Calculated properties

| compound | case | functional | minimum B–Cl distance between central atom and ligand [Å] | max. central atom-ligand distance d(B-Cl) [Å] | minimum B–N distance between central atom and ligand [Å] | max. central atom-ligand distance d(B-N) [Å] | ∠Cl–B–Cl [degrees] | minimum bond angle θ(Cl–B–N) [degrees] |
|---|---|---|---|---|---|---|---|---|
| gaseous BCl2(iPr-amd)⁻ | doublet, anion of: dichloro(N,N'-diisopropylacetamidinato)borane | ωB97X-D3(BJ) | 1.890 | 1.921 | 1.508 | 1.533 | 106 | 115 |